{"formula": "adsorbate-free Co(0001) surface", "case": "ordered monolayer of the thiol C11H24S (R-SH → RS* + ½ H2, R = undecyl), packing density 3.81 molecules/nm², 1 per supercell", "xc": "r²SCAN+rVV10 on rev-vdW-DF2 geometries", "remark": "not checked against measurements; uncertain by about 0.2 μB", "spin moment change Δm_s of the FM slab on coating [μB per molecule]": 0.1}